Zr4AlC3 (P63/mmc), dilute Cl solute by r2SCAN meta-GGA → ΔH_sol(Cl on C site) -0.68 eV, enthalpy of solution of Cl substituting for C at the solubility limit 2.31 eV, relaxation volume of Cl on the C site 8.2 Å3